First-principles data

[r²SCAN+rVV10] In3Sr4Li (R-3m): volume = 33.4 Å³/atom
[r2SCAN] Zr3Fe2Si3 (Cmcm): share of sunlight that a flat surface absorbs = 47 %, transmittance of daylight through a film 200 nm thick = 0.00 %, plasmonic quality −ε1/ε2 at 555 nm = 0.00, reflectance at 555 nm = 48 %
[r²SCAN+rVV10] stibioclaudetite (SbAsO3): net moment = 0.00 μB/atom
[r2SCAN] Cd6Mg5 (Cmmm): energy of formation = -0.07 eV/atom
[HSE06] Te3Se (C2/m): computed band gap = 0.00 eV
[r²SCAN+rVV10, with independent particles] Re3Tl2S6 (C2/c), gap: own, wavelength: 2000, pitch: 900, height: 1000: film's refractive index n at 2000 nm = 3.41, film's extinction coefficient k at 2000 nm = 0.00
[the Wannier-Mott model (on r²SCAN's masses and permittivity)] ordered Cd0.5Zn0.5Te (I-42d): binding energy of the exciton by the Wannier-Mott model = 0.017 eV, radius of the exciton by the Wannier-Mott model = 56.5 Å
[r2SCAN] Sr2GeS4 (P21/m), (010) surface plane: surface energy = 0.36 J/m2
[G0W0 with spin-orbit coupling] AlIn2N3 (Cmc21): computed band gap = 2.20 eV
[r2SCAN] V2Ho2C3 (C2/m) (remark: 4f moments left out): largest atomic moment = 0.68 μB, magnetisation = 0.00 T, size of the spin polarisation at Fermi level = 0.00 %, lead of parallel spins over the best other order = -5 meV per magnetic atom
[Boltzmann equation in r²SCAN, with O's mass set to 100] Hf6ON (R-3), temperature: 300, mass of: O, mass: 100.0: mean width of the phonons, as a share of their frequency, at 300 K by the Boltzmann equation in r2SCAN, with one element's mass changed = 0.30 %, share of the lattice thermal conductivity that is tunnelling between modes at 300 K by the Boltzmann equation in r2SCAN, with one element's mass changed = 1.00 %, share of the heat-carrying phonons' scattering that is by four-phonon collisions at 300 K by the Boltzmann equation in r2SCAN, with one element's mass changed = 5.0 %, free path beyond which half of the heat is carried at 300 K by the Boltzmann equation in r2SCAN, with one element's mass changed = 33.9 nm
[r²SCAN+rVV10] Ca2Sr2Sb2O (I4/mmm): shear modulus = 36 GPa, Young's modulus = 88 GPa